α-cristobalite SiO2(101) with 4.9 single silanols per nm², band of the C-C stretch of CH bonded to two C and Ru (the lower in wavenumber of 2 such; one mode per cell) at the reacting site before the step O-Ru(C5H5)(CO)2* + H2O → O-Ru(OH)(CO)2* + CpH (earlier: RuCpEt(CO)2 binds at O-H and loses Et as C2H6), 1.6 nm² cell
functional: DFT-PBEsol
remark: not checked against measurements
out-of-plane IR intensity per cell: 2.3 km/mol